{"formula": "monoclinic Zn3Ru2La2", "sg": "C2/m", "xc": "r²SCAN", "mean Bader basin volume (La) [Å³]": 22.7, "mean Bader basin volume (Ru) [Å³]": 22.0, "mean Bader basin volume (Zn) [Å³]": 17.1}
{"formula": "AgZn6Ga8", "sg": "R-3", "xc": "r²SCAN", "mean Bader basin volume (Ag) [Å³]": 19.4, "mean Bader basin volume (Zn) [Å³]": 15.4, "mean Bader basin volume (Ga) [Å³]": 17.9}